Simulation summary

Formula & Space group & Functional & Remark & Mixing energy relative to GeSiO4 and TiSiO4 in the Cmmm structure [meV atom⁻¹] \\
\hline
TiGeSi2O8 & Immm & DFT-HSE06 & doubtful: it includes the strain energy of another functional's geometry & 24.57 \\